| formula | symmetry | case | functional | remark | result |
|---|---|---|---|---|---|
| Ti$_{3}$RhIr$_{8}$ | P2/m | - | r2SCAN | doubtful: two programs disagree under PBEsol | near-Fermi-level density of states (DOS, window half-width ≈ 0.4 eV) 0.717 states/eV per atom |
| Sc$_{3}$Cu$_{2}$Ga$_{3}$ | Cmcm | Lu$_\text{Sc}$ center (next to 4 Cu, 7 Ga and 4 Sc), 1 out of 18 | r2SCAN | - | near-Fermi-level density of states (DOS, window half-width ≈ 0.4 eV) 0.558 states/eV per atom |
| AgIn4SbSe8 | R3m | neutral Se vacancy (next to 1 Ag and 3 In), 28-atom cell | N12 | - | near-Fermi-level density of states (DOS, window half-width ≈ 0.4 eV) 0.209 states/eV per atom |
| AsP | R$\bar{3}$m | S$_\text{P}$ center, 1 out of 26 | r²SCAN+rVV10 | - | near-Fermi-level density of states (DOS, window half-width ≈ 0.4 eV) 0.177 states/eV per atom |
| HfTaGe | I4/mmm | Zr$_\text{Hf}$ center, dopant: Zr, 10% | r2SCAN | - | near-Fermi-level density of states (DOS, window half-width ≈ 0.4 eV) 0.420 states/eV per atom |
| YAu$_{2}$Ga$_{2}$ | I4/mmm | - | mBEEF | - | near-Fermi-level density of states (DOS, window half-width ≈ 0.4 eV) 0.439 states/eV per atom |
| PuPt$_{5}$ | F$\bar{4}$3m | Pd$_\text{Pt}$ center (6-fold site), 1 out of 20 | BEEF-vdW | not the ground state | near-Fermi-level density of states (DOS, window half-width ≈ 0.4 eV) 1.578 states/eV per atom; spin polarization near the Fermi level 55.54 %; net magnetic moment of the simulation cell (spin only) 16.12 μ_B; largest local spin magnetic moment μ$_{spin}$ 4.722 μ_B |
| Hf2NbC3 | P-3m1 | Ta substituting for Hf, 1 in 8 | TM | - | near-Fermi-level density of states (DOS, window half-width ≈ 0.4 eV) 0.251 states/eV per atom |
| Pt$_{2}$PdAu$_{9}$ | P4/mmm | - | r2SCAN | - | near-Fermi-level density of states (DOS, window half-width ≈ 0.4 eV) 0.395 states/eV per atom |
| NbWMo$_{2}$Te$_{8}$ | P$\bar{6}$m2 | Sb$_\text{Te}$ center (site 4 of 4), 1 out of 32 | r2SCAN | doubtful: the cells may differ in a second way, such as a distortion that only some of them made, so their differences needn't come from the stated change | near-Fermi-level density of states (DOS, window half-width ≈ 0.4 eV) 0.379 states/eV per atom |
| cubic palladium diselenide | - | O$_\text{Se}$ center, 1 out of 16 | BEEF-vdW | - | near-Fermi-level density of states (DOS, window half-width ≈ 0.4 eV) 0.593 states/eV per atom |
| PtPS | P2$_{1}$3 | Br$_\text{S}$ center, 1 out of 16 | r2SCAN | - | near-Fermi-level density of states (DOS, window half-width ≈ 0.4 eV) 0.425 states/eV per atom |
| BaLa5Sb6 | C2/m | Hf substituting for La (site 3 of 3), 1 in 15 | HSE06 | - | near-Fermi-level density of states (DOS, window half-width ≈ 0.4 eV) 0.297 states/eV per atom |
| W2Mo7Pt3 | Pm | Zr substituting for W (site 2 of 2), 1 in 4 | PBEsol | - | near-Fermi-level density of states (DOS, window half-width ≈ 0.4 eV) 0.867 states/eV per atom |
| B2 CoAl | Pm-3m | - | optB88-vdW | - | near-Fermi-level density of states (DOS, window half-width ≈ 0.4 eV) 0.494 states/eV per atom |
| Fe$_{2}$PtNi$_{5}$ | Pbam | - | PBEsol | - | near-Fermi-level density of states (DOS, window half-width ≈ 0.4 eV) 0.904 states/eV per atom; spin polarization near the Fermi level -60.18 %; largest local spin magnetic moment μ$_{spin}$ 2.904 μ_B |